Relaxed structures from a DFT study of these cases:
- an N vacancy with added H near the interface of Al2O3 on Al0.25Ga0.75N(0001)
- an N vacancy near the interface of Al2O3 on Al0.25Ga0.75N(0001)

They can include metastable forms and reference structures, such as a clean host or a free molecule. Learned potentials proposed many of the starting structures, and made any amorphous part.

A periodic cell (Al71Ga56H5N74O79, charge +4), relaxed in r2SCAN:
285
Lattice="11.4785 0 0 -0.4415 11.47 0 -0.3357 -0.4538 23.5157" pbc="T T T"
N 3.514 0.89 0.037
N 5.592 3.174 0.039
N 2.535 3.987 0.081
N 7.875 5.476 0.068
N 0.818 10.079 0.092
N 0.375 1.669 0.22
N 8.749 2.388 0.181
N 10.982 4.76 0.172
N 4.73 6.282 0.22
N 6.944 8.582 0.184
N 6.554 0.156 0.326
N 1.754 7.064 0.28
N 10.084 7.809 0.276
N 3.963 9.319 0.273
N 9.142 10.908 0.323
Al 5.199 1.45 0.744
Ga 2.195 2.177 0.731
Ga 7.371 3.71 0.706
Ga 10.494 2.971 0.801
Ga 4.326 4.457 0.764
Ga 1.26 5.243 0.828
Ga 9.591 5.991 0.825
Ga 6.564 6.754 0.784
Ga 2.587 10.618 0.78
Ga 10.972 11.328 0.827
Al 8.302 0.698 0.889
Al 3.502 7.566 0.86
Ga 0.374 8.333 0.858
Ga 8.701 9.069 0.876
Al 5.688 9.826 0.866
N 5.18 1.391 2.688
N 2.16 2.168 2.717
N 10.523 2.959 2.743
N 7.405 3.721 2.697
N 4.316 4.484 2.728
N 6.534 6.792 2.738
N 3.404 7.556 2.744
N 2.562 10.667 2.74
N 8.251 0.672 2.767
N 1.253 5.297 2.776
N 9.622 6.01 2.771
N 0.4 8.297 2.796
N 8.742 9.078 2.799
N 5.673 9.885 2.753
N 10.957 11.367 2.768
Al 6.514 0.174 3.337
Al 3.451 0.93 3.34
Ga 5.644 3.195 3.315
Ga 4.762 6.282 3.344
Ga 3.884 9.358 3.345
Ga 0.373 1.688 3.364
Ga 8.734 2.464 3.36
Ga 2.556 3.973 3.352
Ga 10.957 4.745 3.384
Ga 7.84 5.5 3.359
Al 1.691 7.044 3.381
Ga 10.077 7.803 3.385
Ga 6.968 8.574 3.397
Ga 0.814 10.104 3.392
Ga 9.169 10.877 3.387
N 6.524 0.176 5.245
N 3.403 0.899 5.29
N 0.314 1.72 5.346
N 8.776 2.474 5.326
N 5.645 3.223 5.281
N 2.542 3.98 5.328
N 7.812 5.548 5.317
N 4.798 6.32 5.309
N 1.666 7.043 5.284
N 10.035 7.842 5.339
N 3.845 9.386 5.305
N 0.823 10.122 5.346
N 9.17 10.835 5.348
N 10.925 4.71 5.351
N 6.994 8.566 5.359
Ga 11.382 -0.099 5.947
Ga 8.287 0.675 5.917
Ga 5.199 1.439 5.867
Ga 2.091 2.201 5.909
Al 10.492 2.965 5.934
Ga 7.415 3.743 5.907
Ga 4.33 4.522 5.874
Ga 1.212 5.272 5.937
Ga 9.601 6.035 5.912
Al 6.533 6.813 5.902
Ga 3.434 7.582 5.906
Ga 0.341 8.328 5.932
Al 8.734 9.086 5.93
Ga 5.638 9.866 5.906
Al 2.546 10.61 5.899
N 5.171 1.463 7.848
N 4.272 4.521 7.826
N 6.531 6.822 7.801
N 8.751 9.104 7.838
N 2.55 10.595 7.829
N -0.073 -0.06 7.922
N 8.277 0.706 7.891
N 10.476 2.914 7.857
N 7.421 3.716 7.875
N 1.237 5.253 7.93
N 9.61 6.027 7.865
N 3.432 7.636 7.873
N 0.338 8.333 7.894
N 5.58 9.888 7.872
N 2.053 2.237 8.058
Ga 3.426 0.898 8.307
Al 8.718 2.456 8.439
Ga 5.616 3.263 8.416
Al 2.578 4.046 8.427
Ga 4.763 6.324 8.408
Ga 6.962 8.627 8.433
Ga 6.502 0.197 8.488
Al 0.259 1.674 8.486
Ga 10.89 4.734 8.474
Ga 7.836 5.541 8.457
Ga 1.676 7.087 8.489
Ga 10.052 7.802 8.508
Al 3.861 9.38 8.465
Ga 0.783 10.098 8.543
Ga 9.177 10.882 8.503
N 8.73 2.473 10.328
N 4.761 6.304 10.34
N 5.547 3.292 10.366
N 2.637 4.035 10.391
N 7.805 5.551 10.423
N 6.935 8.719 10.378
N 3.845 9.455 10.375
N 6.412 0.238 10.475
O 3.358 0.866 10.461
N 0.268 1.678 10.505
N 10.859 4.7 10.453
N 1.692 7.074 10.475
N 10.06 7.772 10.472
N 0.84 10.077 10.536
N 9.202 10.903 10.47
Ga 2.041 2.269 10.557
Ga 1.188 5.271 10.843
Ga 7.37 3.739 10.88
Al 10.394 2.954 10.995
Al 4.369 4.606 10.999
Ga 6.504 6.888 10.953
Ga 3.494 7.623 10.971
Ga 8.739 9.118 11.014
Al 5.597 9.922 10.977
Ga 8.261 0.702 11.065
Ga 5.166 1.571 11.07
Al 2.537 10.569 11.139
Ga -0.085 -0.191 11.226
Ga 9.534 6.02 11.167
Ga 0.327 8.264 11.172
H 8.268 0.727 12.6
O 7.185 3.35 12.701
O 1.003 5.165 12.677
O 6.638 7.324 12.73
O 5.389 9.935 12.722
O 4.49 2.11 12.807
O 10.244 3.054 12.822
O 4.657 4.798 12.774
O 3.891 7.552 12.777
O 9.09 8.98 12.841
O 2.619 10.847 12.924
O 9.11 6.108 13.051
O 0.248 7.944 13.112
O -0.227 10.814 13.067
Al 5.576 3.423 13.63
Al 0.158 3.901 13.552
Al 8.193 7.644 13.56
Al 8.579 2.888 13.737
Al 5.376 8.314 13.691
O 1.487 2.675 13.758
Al 3.987 6.115 13.8
Al 4.224 10.736 13.809
Al 0.826 6.46 13.891
Al 10.558 9.213 14
Al 3.232 2.231 14.12
Al 1.176 11.101 14.25
H 0.957 1.917 14.292
O 8.601 1.319 14.617
O 2.414 6.177 14.657
O 6.993 8.582 14.735
O 5.42 0.519 14.796
O -0.235 5.167 14.783
O 4.119 3.543 14.92
Al 9.337 5.712 14.862
O 5.104 6.818 14.922
O 4.315 9.354 14.87
O 6.652 2.948 15.038
O 8.958 3.984 15.009
O 9.671 7.622 15.004
O 2.946 0.747 15.079
O 0.378 0.961 15.114
O 9.449 10.255 15.133
Al 10.054 0.51 15.248
O 0.707 9.683 15.208
Al 6.955 1.125 15.435
O 7.509 5.9 15.525
Al 7.964 9.601 15.839
Al 6.505 7.282 16.018
Al 7.422 4.19 16.141
Al 4.435 0.803 16.416
Al 2.406 6.475 16.415
O 7.179 11.051 16.381
Al 4.087 9.1 16.566
Al 4.287 3.883 16.667
Al -0.158 5.068 16.747
O 0.699 6.584 16.724
O 2.593 8.194 16.709
O 10.174 1.298 16.822
Al 0.45 1.701 16.807
O 9.686 5.791 16.772
Al 0.964 9.022 16.837
Al 9.617 7.588 16.936
O 6.106 1.394 17.04
O 0.379 3.435 17.037
O 7.962 8.232 16.97
O 3.743 2.285 17.243
O 5.901 4.427 17.24
O 5.33 7.984 17.234
O 3.181 5.163 17.283
O 3.96 10.707 17.318
O 10.74 8.89 17.366
O 8.492 3.772 17.587
Al 7.047 0.263 17.932
Al 9.298 2.314 17.968
O 1.367 1.303 18.217
O 1.554 9.781 18.412
Al 9.059 5.31 18.531
O 8.348 1.068 18.732
O 10.924 4.891 18.865
O 9.695 7.091 18.858
Al 3.451 2.257 19.024
Al 5.085 7.589 18.957
Al 5.932 4.561 19.086
Al 10.279 9.252 19.07
O 5.872 10.667 19.102
Al 1.545 -0.135 19.23
Al 0.416 3.294 19.175
O 2.22 3.59 19.242
O 8.673 10.059 19.191
O 10.486 2.189 19.263
Al 2.95 5.258 19.265
O 4.674 5.909 19.271
O 1.707 6.567 19.298
O 3.745 8.716 19.28
Al 4.075 10.539 19.269
O -0.632 10.948 19.315
O 3.412 0.496 19.488
Al 9.824 0.409 19.566
O 4.93 3.161 19.577
O 7.583 5.1 19.575
Al -0.153 6.556 19.617
Al 1.958 8.355 19.563
Al 7.116 9.602 19.733
O 6.524 8.001 19.804
O 0.121 8.37 19.957
O 1.621 -0.377 21.088
O 0.524 3.527 21.094
O 3.056 5.064 21.173
O 3.991 10.507 21.219
O 9.356 0.551 21.296
O 6.75 1.965 21.263
O 10.722 6.107 21.29
O 3.415 2.202 21.358
O 8.982 3.736 21.447
O 5.823 4.689 21.421
O 2.051 8.551 21.373
Al 5.29 2.851 21.491
Al 7.624 5.036 21.546
O 7.26 9.678 21.495
Al 3.213 0.361 21.607
O 8.021 6.826 21.596
O 4.837 7.548 21.591
O 10.036 9.162 21.586
Al 2.232 3.563 21.704
Al 0.493 9.496 21.69
Al 8.359 2.02 21.815
Al 10.618 4.361 21.836
Al 6.642 7.988 21.762
Al 4.488 5.81 21.88
Al 3.68 8.898 21.931
Al 9.651 7.395 21.96
Al 8.779 10.39 22.023
H 0.02 1.186 22.714
H 6.247 -0.312 22.815
H 1.413 6.629 22.774

A periodic cell (Al71Ga56H5N74O79, charge +3, net moment 1 μB), relaxed in r2SCAN:
285
Lattice="11.4785 0 0 -0.4415 11.47 0 -0.3357 -0.4538 23.5157" pbc="T T T"
N 3.489 0.895 0.026
N 5.576 3.179 0.033
N 2.522 3.997 0.09
N 7.849 5.491 0.075
N 0.8 10.091 0.076
N 0.357 1.681 0.213
N 8.729 2.404 0.173
N 10.961 4.78 0.18
N 4.715 6.292 0.224
N 6.923 8.598 0.197
N 6.538 0.167 0.329
N 1.739 7.076 0.287
N 10.052 7.836 0.319
N 3.949 9.334 0.27
N 9.12 10.929 0.325
Al 5.177 1.455 0.736
Ga 2.179 2.184 0.732
Ga 7.351 3.718 0.708
Ga 10.48 2.986 0.795
Ga 4.313 4.462 0.766
Ga 1.244 5.251 0.832
Ga 9.573 6.004 0.837
Ga 6.545 6.768 0.794
Ga 2.566 10.625 0.775
Ga 10.957 11.337 0.82
Al 8.286 0.717 0.893
Al 3.489 7.577 0.862
Ga 0.36 8.348 0.861
Ga 8.676 9.095 0.897
Al 5.669 9.838 0.875
N 5.178 1.386 2.683
N 2.159 2.163 2.711
N 10.522 2.956 2.736
N 7.404 3.717 2.699
N 4.318 4.478 2.728
N 6.532 6.786 2.747
N 3.405 7.55 2.747
N 2.558 10.66 2.737
N 8.251 0.674 2.771
N 1.252 5.292 2.779
N 9.619 6.004 2.782
N 0.402 8.294 2.801
N 8.738 9.081 2.816
N 5.67 9.882 2.761
N 10.957 11.362 2.763
Al 6.514 0.172 3.342
Al 3.45 0.923 3.34
Ga 5.644 3.187 3.322
Ga 3.879 9.352 3.35
Ga 0.375 1.684 3.366
Ga 8.74 2.464 3.367
Ga 2.557 3.965 3.356
Ga 10.959 4.736 3.393
Ga 7.839 5.491 3.369
Ga 4.76 6.272 3.353
Al 1.692 7.035 3.386
Ga 10.079 7.798 3.39
Ga 6.966 8.567 3.405
Ga 0.814 10.101 3.4
Ga 9.174 10.879 3.396
N 6.543 0.158 5.248
N 3.419 0.878 5.274
N 0.329 1.703 5.335
N 8.799 2.46 5.33
N 5.662 3.201 5.289
N 2.558 3.96 5.319
N 7.828 5.521 5.327
N 4.811 6.293 5.32
N 1.679 7.018 5.289
N 10.053 7.818 5.346
N 3.857 9.362 5.308
N 10.943 4.686 5.359
N 7.012 8.538 5.362
N 0.838 10.104 5.353
N 9.194 10.819 5.353
Ga 8.313 0.661 5.917
Ga 5.204 1.413 5.874
Ga 2.108 2.178 5.935
Ga 7.433 3.714 5.922
Ga 4.338 4.49 5.89
Ga 9.622 6.007 5.923
Al 6.549 6.783 5.908
Ga 3.445 7.555 5.915
Ga 0.362 8.305 5.941
Al 8.757 9.066 5.929
Ga 5.656 9.839 5.895
Al 2.565 10.598 5.907
Ga -0.071 -0.104 5.962
Al 10.519 2.939 5.957
Ga 1.233 5.241 5.952
N 5.198 1.417 7.847
N 4.291 4.468 7.848
N 6.558 6.774 7.805
N 8.787 9.074 7.833
N 2.591 10.568 7.827
N -0.024 -0.074 7.938
N 8.328 0.681 7.884
N 10.522 2.877 7.885
N 7.458 3.67 7.893
N 1.266 5.203 7.943
N 9.639 5.987 7.876
N 3.453 7.588 7.883
N 0.374 8.29 7.904
N 5.617 9.837 7.851
N 2.086 2.202 7.966
Ga 6.551 0.15 8.443
Ga 3.437 0.885 8.362
Ga 5.647 3.207 8.423
Ga 4.786 6.272 8.41
Ga 7 8.582 8.419
Al 3.894 9.341 8.444
Al 0.345 1.661 8.547
Al 8.77 2.42 8.472
Al 2.59 3.965 8.467
Ga 10.924 4.696 8.507
Ga 7.867 5.495 8.468
Ga 1.698 7.024 8.513
Ga 10.083 7.766 8.507
Ga 0.826 10.065 8.536
Ga 9.228 10.856 8.498
N 4.796 6.242 10.347
N 6.537 0.136 10.392
O 3.399 0.811 10.391
N 8.79 2.434 10.375
N 5.603 3.228 10.387
N 2.664 3.967 10.408
N 7.843 5.499 10.436
N 6.989 8.646 10.362
N 3.905 9.39 10.351
N 10.887 4.664 10.493
N 1.719 6.989 10.515
N 10.097 7.729 10.466
N 0.902 10.023 10.523
N 9.275 10.854 10.459
N 0.35 1.659 10.557
Ga 7.417 3.692 10.914
Ga 1.22 5.175 10.922
Ga 6.54 6.833 10.943
Ga 3.525 7.571 10.949
Al 5.663 9.859 10.935
Ga 2.131 2.228 10.953
Al 4.395 4.535 10.977
Ga 8.787 9.078 10.995
Ga 8.336 0.631 11.065
Ga 5.336 1.453 11.089
Al 10.46 2.914 11.07
Al 2.611 10.539 11.075
Ga 9.567 5.988 11.183
Ga 0.364 8.225 11.162
Ga -0.457 11.239 11.227
H 8.287 0.629 12.597
O 6.629 7.26 12.729
O 5.461 9.876 12.683
H 2.948 1.002 12.78
O 2.643 1.97 12.792
O 7.214 3.372 12.769
O 4.658 4.702 12.778
O 1.021 4.932 12.78
O 3.904 7.51 12.767
O 9.087 8.945 12.827
O 2.743 10.908 12.845
O 10.284 3.011 12.911
O -0.177 10.693 13.038
O 9.094 6.086 13.065
O 0.227 7.84 13.067
Al 8.18 7.628 13.547
Al 5.382 8.282 13.667
Al 4.311 10.742 13.73
Al 8.624 2.892 13.797
Al 5.661 3.523 13.752
Al 3.982 6.076 13.778
Al 0.841 6.388 13.83
Al 0.097 3.831 13.856
Al 10.552 9.171 14
Al 1.041 11.091 14.386
Al 2.752 2.383 14.547
O 8.561 1.303 14.607
O 2.414 6.155 14.636
O 5.392 0.628 14.666
O 6.964 8.543 14.718
O -0.293 5.315 14.835
O 4.368 9.383 14.836
O 4.141 3.477 14.891
Al 9.316 5.752 14.885
O 5.088 6.76 14.923
O 1.2 3.044 14.976
O 9.601 7.634 15.017
O 6.684 3.007 15.123
O 9.014 4.002 15.065
O 9.387 10.24 15.114
O 0.312 0.718 15.162
O 2.886 0.706 15.183
O 0.666 9.528 15.168
Al 10.034 0.495 15.293
Al 6.93 1.134 15.411
O 7.51 5.897 15.553
Al 7.912 9.597 15.806
Al 6.479 7.272 16.025
Al 7.46 4.22 16.23
O 7.114 11.043 16.343
Al 4.383 0.807 16.369
Al 2.444 6.499 16.384
Al 4.095 9.132 16.531
Al 0.519 1.946 16.554
O 10.188 1.573 16.677
Al 4.322 3.919 16.666
Al -0.158 5.199 16.72
O 2.633 8.206 16.657
O 0.733 6.702 16.757
Al 0.919 8.881 16.813
O 9.681 5.854 16.858
O 6.052 1.385 16.997
Al 9.54 7.636 16.97
O 7.892 8.257 16.978
O 3.719 2.335 17.178
O 5.303 7.987 17.221
O 0.226 3.607 17.301
O 5.903 4.475 17.276
O 3.171 5.169 17.26
O 3.964 10.723 17.292
O 10.686 8.905 17.363
O 8.481 3.839 17.676
Al 7.031 0.29 17.901
O 1.369 1.329 18.006
Al 9.363 2.395 17.956
O 1.516 9.755 18.353
O 8.385 1.088 18.614
Al 9.037 5.37 18.629
Al 3.359 2.281 18.945
O 9.648 7.193 18.93
Al 5.052 7.62 18.95
Al 1.502 -0.093 19.072
Al 5.883 4.596 19.137
O 10.776 4.963 19.139
Al 10.239 9.274 19.068
O 5.852 10.723 19.1
Al 0.324 3.392 19.199
O 8.638 10.091 19.218
Al 4.048 10.581 19.244
O -0.665 10.983 19.243
O 10.473 2.195 19.314
O 2.161 3.615 19.257
Al 2.902 5.279 19.288
O 4.62 5.946 19.278
O 1.659 6.597 19.323
O 3.723 8.755 19.273
O 3.361 0.528 19.422
O 4.851 3.186 19.549
Al 9.807 0.447 19.551
O 7.526 5.165 19.618
Al 1.934 8.397 19.559
Al -0.202 6.625 19.716
Al 7.076 9.644 19.745
O 6.486 8.04 19.805
O 0.102 8.44 19.989
O 1.582 -0.352 21.02
O 0.499 3.562 21.136
O 6.734 2.022 21.227
O 3.023 5.082 21.185
O 3.956 10.549 21.195
O 9.307 0.578 21.28
O 3.388 2.209 21.373
O 5.779 4.702 21.407
O 10.731 6.205 21.405
O 2.04 8.581 21.371
Al 5.243 2.855 21.475
O 8.957 3.785 21.462
O 7.211 9.712 21.51
Al 3.153 0.379 21.583
Al 7.588 5.066 21.564
O 7.991 6.86 21.621
O 4.812 7.571 21.599
O 9.993 9.201 21.602
Al 2.206 3.571 21.71
Al 0.471 9.53 21.659
Al 8.339 2.061 21.805
Al 10.596 4.422 21.838
Al 6.611 8.016 21.771
Al 4.455 5.833 21.885
Al 3.662 8.934 21.924
Al 9.608 7.453 22.01
Al 8.739 10.425 22.021
H 0.007 1.202 22.707
H 6.237 -0.312 22.819
H 1.389 6.641 22.781

A periodic cell (Al71Ga56H4N74O79, charge +3), relaxed in HSE06:
284
Lattice="11.4785 0 0 -0.4415 11.47 0 -0.3357 -0.4538 23.5157" pbc="T T T"
N 3.508 0.893 0.037
N 5.585 3.181 0.053
N 2.531 3.994 0.086
N 7.866 5.482 0.083
N 0.811 10.084 0.1
N 0.368 1.674 0.231
N 8.744 2.391 0.195
N 10.975 4.767 0.177
N 4.718 6.288 0.23
N 6.933 8.587 0.195
N 6.546 0.16 0.339
N 1.745 7.073 0.297
N 10.071 7.816 0.302
N 3.951 9.324 0.276
N 9.132 10.912 0.335
Ga 2.191 2.183 0.737
Ga 7.364 3.713 0.718
Al 5.19 1.456 0.753
Ga 10.49 2.979 0.811
Ga 4.317 4.463 0.774
Ga 1.253 5.249 0.834
Ga 9.585 5.994 0.837
Ga 6.552 6.759 0.794
Ga 2.579 10.626 0.786
Ga 10.965 11.334 0.837
Al 8.295 0.703 0.904
Al 3.494 7.573 0.875
Ga 0.367 8.342 0.875
Ga 8.688 9.076 0.893
Al 5.676 9.831 0.877
N 5.175 1.399 2.695
N 2.157 2.177 2.718
N 7.4 3.728 2.71
N 4.313 4.493 2.735
N 6.528 6.8 2.748
N 2.556 10.675 2.745
N 8.248 0.679 2.782
N 10.519 2.969 2.75
N 1.248 5.305 2.781
N 9.619 6.016 2.784
N 3.401 7.566 2.759
N 0.396 8.308 2.812
N 8.735 9.086 2.814
N 5.665 9.892 2.764
N 10.952 11.372 2.777
Al 6.506 0.183 3.349
Ga 5.638 3.201 3.331
Al 3.445 0.938 3.35
Ga 0.371 1.696 3.375
Ga 8.733 2.473 3.373
Ga 2.553 3.98 3.362
Ga 10.956 4.752 3.4
Ga 7.835 5.508 3.37
Ga 4.757 6.288 3.36
Al 1.686 7.051 3.395
Ga 10.073 7.81 3.398
Ga 6.962 8.581 3.411
Ga 3.874 9.371 3.362
Ga 0.812 10.117 3.411
Ga 9.167 10.884 3.404
N 6.519 0.189 5.258
N 3.402 0.91 5.285
N 0.313 1.728 5.34
N 8.778 2.484 5.336
N 5.639 3.229 5.296
N 2.542 3.991 5.321
N 7.812 5.557 5.325
N 4.795 6.327 5.324
N 1.665 7.051 5.298
N 3.84 9.401 5.321
N 10.928 4.719 5.365
N 10.036 7.851 5.351
N 6.992 8.575 5.37
N 0.825 10.138 5.364
N 9.174 10.845 5.363
Ga 8.286 0.684 5.925
Ga 5.182 1.444 5.89
Ga 2.09 2.212 5.937
Al 10.5 2.968 5.949
Ga 7.412 3.751 5.915
Ga 4.318 4.527 5.895
Ga 9.602 6.043 5.924
Al 6.532 6.82 5.914
Ga 3.433 7.596 5.92
Ga 0.344 8.342 5.947
Al 8.736 9.096 5.944
Ga 5.635 9.877 5.919
Al 2.546 10.636 5.926
Ga 11.386 -0.076 5.972
Ga 1.222 5.272 5.957
N 4.26 4.525 7.846
N 6.532 6.829 7.81
N -0.062 -0.035 7.946
N 8.276 0.715 7.894
N 5.153 1.469 7.874
N 10.493 2.916 7.871
N 7.425 3.726 7.875
N 1.25 5.255 7.95
N 9.615 6.038 7.872
N 3.435 7.654 7.885
N 0.344 8.346 7.906
N 8.756 9.116 7.85
N 5.583 9.897 7.88
N 2.555 10.631 7.859
N 2.055 2.251 7.959
Ga 3.388 0.948 8.39
Al 8.728 2.466 8.432
Ga 5.617 3.272 8.422
Ga 4.76 6.329 8.415
Ga 6.965 8.636 8.441
Ga 6.498 0.208 8.493
Al 0.319 1.704 8.536
Al 2.569 4.005 8.478
Ga 10.898 4.739 8.477
Ga 7.841 5.548 8.462
Ga 1.681 7.095 8.499
Ga 10.059 7.812 8.52
Al 3.859 9.404 8.477
Ga 9.187 10.902 8.51
Ga 0.79 10.113 8.563
N 8.73 2.487 10.316
N 4.77 6.316 10.345
N 5.563 3.304 10.366
N 2.636 4.015 10.418
N 10.866 4.709 10.449
N 7.814 5.559 10.425
N 6.943 8.728 10.384
N 3.844 9.478 10.387
N 6.422 0.243 10.474
O 3.325 0.929 10.525
N 0.3 1.704 10.517
N 1.701 7.092 10.482
N 10.071 7.779 10.484
N 9.205 10.913 10.476
N 0.843 10.087 10.556
Ga 1.206 5.283 10.831
Ga 7.377 3.749 10.89
Ga 8.267 0.718 11.049
Al 10.4 2.953 10.965
Al 4.371 4.61 10.991
Ga 6.515 6.895 10.959
Ga 3.503 7.64 10.972
Ga 8.751 9.127 11.021
Al 5.601 9.931 10.98
Ga 5.17 1.576 11.051
Ga 1.999 2.347 11.098
Ga -0.079 -0.155 11.22
Ga 9.547 6.018 11.165
Ga 0.339 8.273 11.197
Al 2.538 10.612 11.155
H 8.292 0.794 12.589
O 7.228 3.361 12.714
O 0.995 5.153 12.655
O 6.679 7.334 12.732
O 5.399 9.931 12.726
O 4.609 2.079 12.803
O 10.288 3.006 12.797
O 4.689 4.79 12.767
O 3.933 7.545 12.767
O 9.128 8.981 12.848
O 2.631 10.907 12.93
O 1.752 2.593 13.084
O 9.121 6.093 13.051
O 0.262 7.921 13.149
O -0.236 10.843 13.062
Al 0.316 3.724 13.447
Al 5.605 3.412 13.621
Al 8.237 7.646 13.568
Al 8.637 2.85 13.703
Al 5.403 8.308 13.688
Al 4.014 6.108 13.784
Al 4.213 10.713 13.804
Al 0.808 6.391 13.908
Al 3.255 2.201 14.004
Al 10.609 9.26 13.983
Al 1.535 -0.189 14.285
O 8.591 1.303 14.622
O 2.438 6.161 14.624
O -0.166 4.961 14.738
O 7.016 8.572 14.739
O 5.4 0.482 14.814
Al 9.296 5.663 14.846
O 4.076 3.521 14.889
O 5.127 6.81 14.912
O 4.323 9.33 14.864
O 8.925 3.948 14.998
O 9.669 7.559 15.003
O 2.923 0.824 15.087
O 0.337 1.032 15.113
O 6.606 2.927 15.058
O 9.465 10.25 15.138
O 0.71 9.787 15.208
Al 10.063 0.518 15.256
Al 6.938 1.108 15.431
O 7.508 5.872 15.558
Al 7.988 9.588 15.843
Al 6.519 7.277 16.015
Al 7.405 4.154 16.144
Al 4.411 0.808 16.402
Al 2.405 6.465 16.381
O 7.182 11.029 16.38
Al 4.271 3.866 16.635
Al -0.144 4.996 16.596
O 0.694 6.506 16.604
Al 4.076 9.088 16.555
O 2.563 8.191 16.692
O 10.153 1.283 16.845
Al 0.433 1.695 16.794
O 9.722 5.725 16.754
Al 0.977 9.098 16.813
Al 9.641 7.534 16.913
O 6.097 1.363 17.04
O 7.988 8.21 16.962
O 0.34 3.422 17.14
O 5.88 4.407 17.237
O 5.325 7.977 17.229
O 3.752 2.286 17.262
O 3.171 5.154 17.267
O 10.769 8.845 17.345
O 3.931 10.698 17.309
O 8.473 3.743 17.596
Al 7.042 0.237 17.922
Al 9.289 2.292 17.988
O 1.363 1.267 18.186
O 1.545 9.783 18.419
Al 9.069 5.269 18.534
O 8.335 1.039 18.742
O 9.693 7.065 18.822
Al 3.449 2.261 19.031
O 10.847 4.856 19.002
Al 5.069 7.585 18.952
Al 10.279 9.235 19.036
Al 5.918 4.557 19.072
O 5.856 10.644 19.092
Al 1.53 -0.135 19.23
Al 0.378 3.302 19.183
O 8.67 10.029 19.201
O 10.474 2.156 19.289
O 2.201 3.579 19.259
Al 2.93 5.251 19.252
O 4.657 5.905 19.262
O 1.672 6.556 19.273
O 3.721 8.702 19.27
Al 4.051 10.529 19.254
O -0.644 10.927 19.312
O 3.403 0.499 19.499
Al 9.814 0.389 19.575
O 4.921 3.168 19.598
O 7.569 5.087 19.576
Al -0.188 6.536 19.632
Al 1.928 8.344 19.556
Al 7.105 9.593 19.739
O 6.498 7.999 19.816
O 0.094 8.359 19.957
O 1.608 -0.378 21.089
O 0.516 3.52 21.119
O 3.043 5.071 21.17
O 3.97 10.497 21.211
O 9.337 0.541 21.304
O 6.744 1.982 21.285
O 10.714 6.131 21.327
O 3.412 2.202 21.369
O 5.811 4.699 21.443
O 2.03 8.545 21.367
Al 5.282 2.862 21.503
O 8.97 3.74 21.468
O 7.254 9.67 21.5
Al 3.204 0.36 21.601
Al 7.612 5.036 21.551
O 8.011 6.829 21.607
O 4.82 7.549 21.602
O 10.032 9.161 21.619
Al 2.226 3.564 21.703
Al 0.477 9.498 21.693
Al 8.352 2.022 21.829
Al 10.609 4.373 21.834
Al 6.626 7.986 21.771
Al 4.471 5.812 21.888
Al 3.658 8.895 21.931
Al 9.637 7.403 21.989
Al 8.768 10.384 22.034
H 0.011 1.193 22.728
H 6.242 -0.309 22.831
H 1.406 6.645 22.794
